We ran DFT-HSE06 on N substituting for O neighboring Si substituting for In in cubic indium oxide (charge +3, spin 1/2, on the In site with 6 O at a mean 2.19 Å, about C1 symmetry, nucleus: In with 5 O at 2.12 to 2.15 Å, 3.0 Å from the atom with the most spin) and found that its quadrupole coupling eQVzz/h of ¹¹⁵In is 247 MHz, its field-gradient asymmetry η is 0.35, its net spin on the atom (in its Voronoi cell) is 0.001 electrons, its net s spin on the atom (in its PAW sphere) is -0.001 electrons and its net d spin on the atom (in its PAW sphere) is 0.001 electrons.
We ran PBEsol on HSE06 geometries on an indium–oxygen divacancy in IGZO (InGaZnO<sub>4</sub>) [P2/m, monoclinic] (Ga and Zn ordered in rows, charge 0, spin 1/2, on the In site with 6 O at a mean 2.19 Å and the O site with 3 In and 1 Zn at a mean 2.12 Å, about Cs symmetry, nucleus: In with 6 O at 2.15 to 2.21 Å, 3.82 Å from the atom with the most spin) and found that its quadrupole coupling eQVzz/h of ¹¹⁵In is 141 MHz and its net spin on the atom (in its Voronoi cell) is 0.000 electrons.